Simulation summary

ZrNiGe [Pnma] | optB88-vdW | density of states within about 0.4 eV of the Fermi energy: 0.493 states/eV per atom
MnFe [Cmcm] | MACE-MPA-0 (machine-learned potential) | heat of formation: 0.04 eV per atom
TiCrAu10 [Pmmm], superlattice with a 1 + 1 repeat | DFT-r2SCAN | density of states within about 0.4 eV of the Fermi energy: 0.493 states/eV per atom | electron spin polarization in an energy window around E_F: 19.85 % | maximum spin magnetic moment on a single atom: 3.894 Bohr magnetons
Zn4S2TeSe [P222_1], superlattice with a 2 + 2 repeat | DFT-PBEsol | m_h* (harmonic average over directions): 0.289 m_e